Computed values

HfAg2In (space group P2/m)
functional: r2SCAN meta-GGA
remark: doubtful
Poisson's ratio (Hill): 0.387
v_L (polycrystal): 3.511 km/s
v_t (polycrystal): 1.509 km/s
θ_D from the mean sound velocity: 187.1 K